DFT results

glassy HfOF2, top Hf atom (originally bonded to 6 F) carrying 4 I (the surface has 4 F fewer), surface area of 1.39 nm² per cell | r2SCAN+rVV10 (remark: a state may be metastable; one site of one small amorphous model) | Bader charge of the Hf atom: 2.39 e | total Bader charge of the ligands: -2.12 e | outward displacement of the Hf atom: 0.78 Å | length of the Hf atom's shortest bond to the surface: 1.95 Å | number of the Hf atom's remaining bonds to the surface: 2
cubic La2O3 [Ia-3], Hf on La's site, on the 8a site with 6 O neighbours at a mean 2.45 Å | DFT (r2SCAN) | Bader charge of the Hf atom (defect charge +1): 2.70 e
cubic ordered Ga0.875Al0.125As [F-43m], Hf incorporated on the Al sublattice (Hf_Al), alloy with an ordered atomic arrangement | DFT (r2SCAN) | Bader charge of the Hf atom (defect charge +1): 1.83 e | Bader charge of the Hf atom (defect charge 0): 1.65 e